Computed values

We ran PBEsol on monoclinic PbZnCd₂SSe₃ (space group Pm) and found that its direction-averaged hole mass mh (harmonic mean) is 1.038 m_e and its maximum zone-centre phonon frequency ω_max of the modelled cell is 266.7 cm^-1.
We ran r²SCAN on monoclinic Y₂AlGaO₆ (space group P2₁/c) and found that its direction-averaged hole mass mh (harmonic mean) is 1.232 m_e and its energy relative to the composition-weighted average of YGaO₃ and YAlO₃ in their Pnma forms is 4.135 meV/atom.
We ran r²SCAN on neutral Va_Mg in tetragonal MgYPd₅P₂ (space group P4/mmm) (36-atom cell) and found that its DOS near EF (about ±0.4 eV) is 0.251 states/eV per atom.
When the orthorhombic HfPd₆Zn₅(010) surface (space group Cmmm) (6.0 Å film) is calculated with PBEsol, the DOS near EF (about ±0.2 eV) is 0.626 states/eV per atom.
We ran GW (G0W0@r2SCAN) on the tetragonal SrAgTeF(100) surface (space group P4/nmm) (4.3 Å film) and found that its computed lowest direct bandgap is 2.836 eV.
We ran r²SCAN on tetragonal Sc₄SiGeO₁₀ (space group I-4m2) and found that its polycrystalline transverse sound velocity is 4.963 km/s and its Debye characteristic temperature from elastic data is 702.6 K.
When Hf3TiV2Si4Ge2 (space group Pmm2) is calculated with PBEsol, the E_f is -0.4 eV per atom.
When the tetragonal Cu₈Ge(100) surface (space group I4/mmm) (7.6 Å film) is calculated with mBEEF (remark: doubtful: it includes the strain energy of another functional's geometry), the surface energy σ is 1.3 J/m2.